Computed values

Ga3Y2Ge in Pmm2, #25 by r2SCAN => 450 nm reflectance 50 %, 550 nm reflectance 58 %, 633 nm reflectance 60 %, 650 nm reflectance 60 %
HfCu2Rb2Se4 in C2/m, #12 by r2SCAN+rVV10 => occupied Se 4p band centre relative to the VBM -3.68 eV
C12H17NO6 in P21, #4 by r2SCAN+rVV10 => Vzz(N) 2.05 ×10²¹ V/m², electric field gradient asymmetry η at the nitrogen nucleus 0.19, unsigned quadrupole coupling constant (QCC) of N 1.02 MHz, highest nuclear quadrupole resonance frequency of nitrogen 0.810 MHz
NpBa2O2N2 in I4/mmm, #139 by r2SCAN shifted to the HSE06 gap => computed onset–gap separation (E_onset − E_gap) 0.00 eV, lowest photon energy with direct absorption coefficient α_dir ≥ 10 μm⁻¹ 2.77 eV, 589 nm absorption coefficient due to k-conserving transitions 8.5 per μm, ideal solar cell efficiency for a 0.5 μm thick absorber with direct absorption only 31.2 %